Simulation summary

## indium arsenate (space group I4₁/amd), (110) surface plane, 9.7 Å slab
DFT-r2SCAN results
ionization potential (IP): 8.3 eV

## ScBr3 (space group R-3), sheet, 1 layer
DFT (LDA) results
ionization potential (IP): 7.6 eV

## HfCdF₆, (001)-oriented film, ~8 Å thick
DFT-PBEsol results
ionization potential (IP): 9.9 eV

## Ti4Cu3O12 (space group Im-3), neutral O interstitial, 38-atom cell, from the pure elements
DFT-PBEsol results
ΔE_f: 1.5 eV

## Y₂SSe₂ (space group Immm)
DFT-HSE06 results
lattice constant a: 3.972 Å
cell parameter along the b axis: 5.656 Å
c: 12.38 Å
theoretical density: 4.392 g/cm³
average nearest-neighbor distance ⟨d_NN⟩: 2.791 Å
minimum distance between any two atoms: 2.765 Å

## YSeF (space group P4/nmm), (101) surface, 10.1 Å film
DFT-PBEsol results
ionization potential (IP): 4.6 eV

## InMnF3 (space group C2/m), (100) surface, 16.2 Å film
r2SCAN+rVV10 results
remark: not the ground state; doubtful: it includes the strain energy of another functional's geometry
E_surf: 0.3 J/m2

## Cu₂UAs₂ (space group P-3m1), neutral arsenic on the copper site, vs. pure elements, 30 atoms/cell
DFT-HSE06 results
remark: doubtful: it includes the strain energy of another functional's geometry
ΔE_f: 1.8 eV

## NaLiBe2P2 (space group P-3m1), (11-20) surface, 9.1 Å film
DFT-PBEsol results
average nearest-neighbor distance ⟨d_NN⟩: 2.313 Å
vertical distance between the film's topmost and bottommost nuclei: 7.430 Å
minimum distance between any two atoms: 2.078 Å

## Zn₅CdO₆ (space group P31m), neutral cadmium on the zinc site (site 1 of 2), vs. pure elements, 36 atoms/cell
DFT-HSE06 results
remark: doubtful: it includes the strain energy of another functional's geometry
ΔE_f: 1.6 eV

## strontium pyroniobate (space group C2/m), (110) surface plane, 5.6 Å slab
r2SCAN+D3(BJ) results
E_surf: 0.8 J/m2

## WV2O6 (space group P42/mnm), Sc substituting for W, 1 in 4
DFT-r2SCAN results
lattice constant a: 4.613 Å
c: 8.874 Å
doped-site bond distance d_avg, averaged over the 6 nearest neighbours: 2.086 Å
volume change per atom: -0.256 %

## CoRu₂ (space group P-6m2), (11-20) surface plane, 4.0 Å slab
DFT-HSE06 results
work function φ: 4.2 eV

## Al₃PtRu₄Ti₂ (space group R3m), (11-20) surface plane, 8.5 Å slab
HSE12 results
density of states within about 0.2 eV of the Fermi energy: 0.304 states/eV per atom

## iron digermanide, (100)-oriented film, ~9 Å thick
DFT-r2SCAN results
remark: doubtful
work function φ: 4.9 eV

## IrB₃ (space group P6₃/mmc), (11-20) surface plane, 7.3 Å slab
DFT-HSE06 results
density of states within about 0.2 eV of the Fermi energy: 0.253 states/eV per atom